Task: estimate the r2SCAN+SOC result for Ca2PdAu3In2 [P3m1] (at 4 GPa).
Answer: volume 20.7 Å³/atom

Q: What does HSE06 give for AgNaTe [Cmme]?
A: The calculated smallest direct gap is 3.050 eV.

Q: What does r2SCAN+rVV10 give for Ni4Pt4RuFe [P4mm]?
A: The calculated band gap is 0.00 eV.

Task: estimate the LDA result for GaAlNSb [P3m1].
Answer: volume 17.8 Å³/atom

Task: estimate the r2SCAN+rVV10 result for PdCaPO6 [P312] (remark: doubtful: the average over energy may be far from the value at the Fermi level itself, and can even change the other way).
Answer: density of states within about 0.2 eV of the Fermi level 0.657 states/eV per atom

Task: estimate the WC result for Mn3PdPt2 [P3m1] (remark: not the ground state).
Answer: density of states within about 0.2 eV of the Fermi level 1.077 states/eV per atom, spin polarisation near the Fermi level -19.99 % and largest spin moment on one atom 3.828 μB

Q: What does LDA give for C5H9NO6S [P-1] (+1.5% uniaxial strain along [001]) (remark: doubtful)?
A: The mean electron mass is 6.24 m_e.

Q: What does HSE06 give for HgCdS2 [P2_1/m]?
A: The calculated smallest direct gap is 1.490 eV and the hole mass (harmonic mean over directions) is 0.370 m_e.

Task: estimate the r²SCAN result for Zn2CuBa [Cmcm].
Answer: calculated band gap 0.00 eV

Task: estimate the PBEsol result for Ti4B2SnPb [P2/m].
Answer: elastic Debye temperature 425.1 K

Q: What does PBEsol give for ZnMgSi [P6_3/mmc]?
A: The energy of formation is -0.01 eV/atom.

Q: What does r²SCAN give for Ta3CrAl2C2 [P3m1]?
A: The calculated band gap is 0.00 eV.

Task: estimate the HSE06 result for CoNbNO [P4/nmm] (remark: without LO-TO splitting).
Answer: top optical phonon 728 cm-1

Q: What does PBEsol give for MoO3 [Cc]?
A: The onset of strong absorption (10 per μm) is 3.036 eV, the reflectance at 589 nm is 24.59 %, the refractive index at 589 nm is 2.967, the extinction coefficient at 589 nm is 0.009, the refractive index at 193 nm is 1.158 and the extinction coefficient at 193 nm is 0.764.
Measurements on MoO3 (Pnma) find a refractive index of 2.3.

Task: estimate the evGW0@r2SCAN result for Na2MgCdF6 [R3].
Answer: calculated smallest direct gap 9.059 eV

Q: What does HSE06 give for A15 V3Sn [Pm-3n] (remark: without LO-TO splitting)?
A: The top optical phonon is 278 cm-1.